crystal  symmetry  theory  remark  ΔEf [eV/atom]
Zr2AlKO6  #225  MACE-MPA-0 (machine-learned potential)  -  -2.35
TiAl2SrO6  #123  r2SCAN+rVV10  -  -2.95
ordered RuPtGe0.5Si1.5  #6  DFT-PBE  -  -0.60
WGeSi  #107  DFT (r2SCAN)  -  -0.06
ordered In0.5Ga0.5S0.5Se0.5  #160  DFT (LDA)  -  -0.58
Ti2SrSi2  #164  optB86b-vdW  -  -0.21
Sn2Au3Cu3  #166  r2SCAN+rVV10  doubtful: it includes the strain energy of another functional's geometry  0.09
Al2LaRbAs2  #6  DFT-PBE  -  -0.49
ordered Rb0.5Li0.5Ge  #44  DFT-PBEsol  -  0.18
LiVS2  C2/m  DFT-PBEsol  -  -1.15
Li13Ge5  #164  r2SCAN+SOC  doubtful: it includes the strain energy of another functional's geometry  -0.39
WMoS3Te  P3m1  PBE+D3(BJ)  -  -0.76
AlGaN2  P-6m2  PET-MAD-S 1.6 (machine-learned potential)  doubtful: it includes the strain energy of another functional's geometry  -0.64
FeMoB  #69  DFT-PBEsol  doubtful: it includes the strain energy of another functional's geometry  -0.22
In3PBi2  #156  PET-OMat-S (machine-learned potential)  -  0.02
NbWS3Se  #156  PBE+D3(BJ)  -  -0.95
ordered ZrW0.5Mo0.5S4  #156  DFT (LDA)  doubtful: it includes the strain energy of another functional's geometry  -1.30
Cd2Pt2MnCr  #6  DFT-PBE  -  0.06
VInTl2F6  #225  DFT-PBEsol  -  -2.09
Ni6PtPdSi8  #6  vdW-DF-cx  doubtful: it includes the strain energy of another functional's geometry  -0.53
CoMn3N  #160  DFT (LDA)  doubtful: it includes the strain energy of another functional's geometry  0.07
ordered GaSe0.5S0.5  #187  DFT (r2SCAN)  doubtful: it includes the strain energy of another functional's geometry  -0.73
Rb4AgCl5  Immm  PW91  doubtful: it includes the strain energy of another functional's geometry  -1.67
CuSbH4  Cmmm  DFT (LDA)  -  0.35